{"compound": "α-Al", "method": "PBEsol", "density of states within about 0.4 eV of the Fermi level [states/eV per atom]": 0.409, "shear modulus (Hill average) [GPa]": 29.47, "Young's modulus (Hill average) [GPa]": 78.92, "elastic constant C11 [GPa]": 112.5, "elastic constant C12 [GPa]": 66.12, "elastic constant C44 [GPa]": 34.59, "lab value": "shear modulus = 26.5 GPa (298 K), Young's modulus = 70 GPa (bulk), C11 = 108 GPa (fcc), C12 = 61.9 GPa, C44 = 28.4 GPa (fcc, single crystal, 298 K)"}
{"compound": "MoSiSn", "space_group": "P3_212", "method": "PBEsol", "formation energy [eV per atom]": -0.1}
{"compound": "ordered Cd0.2Zn0.8Se(1 0 0) slab", "space_group": "I-4m2", "system": "film 4.0 angstroms in thickness", "method": "PBEsol", "ionization energy [eV]": 5.6}
{"compound": "AgSn2(1 1 0) slab", "space_group": "I4/mmm", "system": "film 4.6 angstroms in thickness", "method": "PBEsol", "mean distance to the nearest neighbour [Å]": 2.850, "distance between the film's outermost nuclei [Å]": 2.362, "shortest distance between two atoms [Å]": 2.716}
{"compound": "CGeSi2", "space_group": "Pmc2_1", "system": "P replacing Ge (PGe), 12.5% P-doped", "method": "PBE", "density of states within about 0.4 eV of the Fermi level [states/eV per atom]": 0.137}
{"compound": "Cd3SeTe2", "space_group": "Pm", "system": "neutral Cd monovacancy (VCd) (site 6 of 6), 24-atom supercell, referenced to the pure elements", "method": "PET-OMAD-S (machine-learned potential)", "formation energy [eV]": 2.6}
{"compound": "PtS2", "space_group": "P-3m1", "system": "2D form, 3L", "method": "optB88-vdW", "cleavage energy [J/m²]": 0.5}
{"compound": "La3YN4", "space_group": "Pm-3m", "method": "r²SCAN", "volume [Å³ per atom]": 18}
{"compound": "LiAlO2", "space_group": "P41212", "method": "PBE", "lattice constant a [Å]": 5.219, "lattice constant c [Å]": 6.298, "density [g/cm³]": 2.552, "mean distance to the nearest neighbour [Å]": 1.819, "shortest distance between two atoms [Å]": 1.771, "lab value": "a = 5.169, c = 6.268 Å (γ, tetragonal), density = 2.55 g/cm³ (γ)"}
{"compound": "ordered Sn0.25Ge0.75Se", "space_group": "Pm", "method": "rev-vdW-DF2", "volume [Å³ per atom]": 24}
{"compound": "ordered AlP0.25As0.75", "space_group": "Pmm2", "system": "neutral P monovacancy (VP), 32-atom supercell, referenced to the pure elements", "method": "PBE+D3(BJ)", "remark": "doubtful: it includes the strain energy of another functional's geometry", "formation energy [eV]": 4.5}
{"compound": "pyrite-type As2Pd(0 0 1) slab", "system": "film 12.2 angstroms in thickness", "method": "PBEsol", "work function [eV]": 5.0}
{"compound": "HfTaTe4", "space_group": "P2/m", "system": "2D form, 1L", "method": "optB88-vdW", "density of states within about 0.2 eV of the Fermi level [states/eV per atom]": 0.545}
{"compound": "ordered Ga0.5Al0.5As0.75Sb0.25", "space_group": "R3m", "system": "neutral Al-on-Ga antisite defect (AlGa) (next to 4 As), calculated in a cell of 32 atoms", "method": "PBE", "mean outward shift of the defect site's first shell of neighbours [Å]": -0.013, "largest shift of a host atom [Å]": 0.017}
{"compound": "α-SnS", "space_group": "Pnma", "system": "sheet, 1 layer", "method": "LDA", "electron affinity [eV]": 3.4, "lab value": "SnS (Pnma): electron affinity = 3.65 eV (single crystal, 300 K, XPS and IPES)"}
{"compound": "TiSiC2", "space_group": "P3m1", "system": "V substituting for Si (site 2 of 2), under +2% of biaxial strain in the (0001) plane (on the ordered crystal's own axes), 25% V", "method": "revTPSS", "remark": "doubtful: the moment doesn't fit the electron count, so bands are partly filled on this k-mesh", "net spin moment of the cell [μB]": 0.740, "largest spin moment on one atom [μB]": 0.428}
{"compound": "Ge2MgY2", "space_group": "P4/mbm", "method": "PBEsol", "density of states within about 0.4 eV of the Fermi level [states/eV per atom]": 0.323}
{"compound": "NbSnS4", "space_group": "P2/m", "method": "PBE+D3(BJ)", "density of states within about 0.2 eV of the Fermi level [states/eV per atom]": 0.446, "shear modulus (Hill average) [GPa]": 26.30, "Young's modulus (Hill average) [GPa]": 64.36}
{"compound": "Ga6Te2SeS3", "system": "sheet", "method": "r²SCAN", "remark": "doubtful", "electron affinity [eV]": 4.1}
{"compound": "AlGaO3(11-20) slab", "space_group": "R3c", "system": "film 4.9 angstroms in thickness", "method": "PBEsol+D3", "ionization energy [eV]": 6.8}
{"compound": "ordered In0.5Al0.5N", "space_group": "P3m1", "system": "neutral In monovacancy (VIn), 36-atom supercell, referenced to the pure elements", "method": "BLYP", "remark": "doubtful: it includes the strain energy of another functional's geometry", "formation energy [eV]": 4.4}
{"compound": "In2N3Y(0 1 0) slab", "space_group": "Immm", "system": "film 9.7 angstroms in thickness", "method": "PBEsol", "ionization energy [eV]": 4.2}
{"compound": "PW(10-10) slab", "space_group": "P6_3mc", "system": "film 10.4 angstroms in thickness", "method": "MACE-MPA-0 (machine-learned potential)", "surface energy [J/m²]": -0.1}
{"compound": "IrCoSi2", "space_group": "P21", "system": "(100) surface, 9.2 Å film", "method": "r²SCAN", "surface energy [J/m²]": 2.3}